Computed values

* Pm-3m PrMg(111) on Fm-3m ZrO2(111): r2SCAN+rVV10 with HSE06 band edges (remark: this method failed a lab check: a barrier's change between two metals on one substrate; 4f levels left out) electron Schottky barrier 0.58 eV, hole Schottky barrier 4.41 eV
* Fm-3m Cu(111) on P63/mmc WSe2(0001): r2SCAN+rVV10 with HSE06 band edges (remark: this method failed a lab check: a barrier's change between two metals on one substrate) electron Schottky barrier 0.50 eV, hole Schottky barrier 0.92 eV
* I4/mcm Fe2B(101) on P-3m1 CaCd2P2(10-11): r2SCAN+rVV10 with HSE06 band edges (remark: this method failed a lab check: a barrier's change between two metals on one substrate) electron Schottky barrier 0.86 eV, hole Schottky barrier 0.76 eV
* Co(0001)/BiOCl(001) (matlockite type) interface: r2SCAN+rVV10 with HSE06 band edges electron Schottky barrier -0.07 eV
* ScPd2Ga on top of N-terminated diamond(110): r2SCAN with HSE06 band edges (remark: this method failed its lab check) electron Schottky barrier 2.42 eV, hole Schottky barrier 2.88 eV
* cubic ScPd3(110)/tetragonal Si3Ge(112) [diamond structure (110)]: r2SCAN+rVV10 with HSE06 band edges (remark: this method failed a lab check: a barrier's change between two metals on one substrate) electron Schottky barrier 0.63 eV, hole Schottky barrier 0.20 eV
* SnSe2 monolayer in contact with Zr(10-10): r2SCAN+rVV10 with HSE06 band edges (remark: the sheet didn't stay whole; this method failed a lab check: a barrier's change between two contacts, against spectra) electron Schottky barrier 0.186 eV, hole Schottky barrier 1.249 eV
* NbIr3 on top of 3C-SiC(001): r2SCAN with HSE06 band edges (remark: this method failed its lab check) electron Schottky barrier 0.83 eV, hole Schottky barrier 1.39 eV
* AuPb3 on top of β-Ga2O3(100): r2SCAN with HSE06 band edges (remark: this method failed its lab check) electron Schottky barrier 0.36 eV, hole Schottky barrier 3.82 eV
* cubic Mo3Ga(100)/tetragonal MnF2(100): r2SCAN+rVV10 with HSE06 band edges (remark: this method failed a lab check: a barrier's change between two metals on one substrate) electron Schottky barrier 2.73 eV, hole Schottky barrier 2.09 eV
* YNi5 on 3C-SiC(001): r2SCAN with HSE06 band edges (remark: this method failed its lab check) electron Schottky barrier 0.42 eV, hole Schottky barrier 1.80 eV
* amorphous Ga2Ti2O7 on a MoSe2 monolayer substrate: r2SCAN with hybrid band edges (remark: a learned potential made the glass; this method failed its lab check) conduction band offset (Ga2Ti2O7 relative to MoSe2) 0.623 eV, valence band offset (barrier for holes) 2.94 eV
* CoPt on SiGe(001): r2SCAN with HSE06 band edges (remark: this method failed its lab check) electron Schottky barrier 0.83 eV, hole Schottky barrier 0.20 eV
* GaTe monolayer in contact with Co(0001): r2SCAN+rVV10 with HSE06 band edges (remark: this method failed a lab check: a barrier's change between two contacts, against spectra) electron Schottky barrier 0.573 eV, hole Schottky barrier 1.549 eV
* Be(0001)/La2O3(0001) (A-type sesquioxide type) interface: r2SCAN+rVV10 with HSE06 band edges electron Schottky barrier 2.37 eV
* orthorhombic W2C(111)/SiO2(001) [P4_12_12]: r2SCAN+rVV10 with HSE06 band edges (remark: this method failed a lab check: a barrier's change between two metals on one substrate) electron Schottky barrier 3.23 eV, hole Schottky barrier 4.32 eV